According to r2SCAN, an upper bound, BaBi2O6 [P-31m, No. 162] has a stabilisation energy of the polar phase relative to the non-polar reference of 0.0 meV atom⁻¹ and a polarization switching barrier of 0.0 meV atom⁻¹.